Computed values

We ran r2SCAN + T-matrix and Boltzmann transport on Sn_As in B3 AlAs (charge -1, defect conc. 1E20 cm-3, w/o free-carrier scattering) (remark: this method missed its lab check on dopants that give free carriers; the defect's scattering is probably a little low) and found that its reduction in lattice thermal conductivity at 300 K is 56 % and its excess thermal resistivity at 300 K is 13 m K/kW.
When Mn_Al in alpha-Al2O3 in R-3c (q = -1, S = 5/2, n_def = 1×10²⁰ cm⁻³, without phonon–carrier scattering, orientational average) is calculated with PBEsol (partly with r2SCAN force constants) + T-matrix and Boltzmann transport (remark: the same calculation in r2SCAN missed its lab check on dopants that give free carriers; the defect's scattering is probably a little low; leaves out scattering by the defect's spin or reorientation), the reduction in lattice thermal conductivity at 300 K is 19 % and the excess thermal resistivity at 300 K is 6.2 m K/kW.
We ran HSE06 (partly with r2SCAN force constants) + T-matrix and Boltzmann transport on Cr_Mg in cubic MgO in Fm-3m (defect charge +1, spin moment 3 μB, concentration 1·10²⁰ cm⁻³, neglecting scattering by free electrons and holes) (remark: the same calculation in r2SCAN missed its lab check on dopants that give free carriers; the defect's scattering is probably a little low; leaves out scattering by the defect's spin or reorientation) and found that its reduction in lattice thermal conductivity at 300 K is 9.2 % and its excess thermal resistivity at 300 K is 1.8 m K/kW.
We ran r2SCAN + T-matrix and Boltzmann transport on Au_Si in 4H-CSi in P63mc (4H structure, defect on Si_h with net charge -1 and 2 unpaired electrons, carrier scattering not included, 1e20 defects per cm³, mean over crystal directions) (remark: this method missed its lab check on dopants that give free carriers; the defect's scattering is probably a little low; leaves out scattering by the defect's spin or reorientation; the force constants are rough; sensitive to a small gap between the defect's levels) and found that its reduction in lattice thermal conductivity at 300 K is 80 % and its excess thermal resistivity at 300 K is 9.1 m K/kW.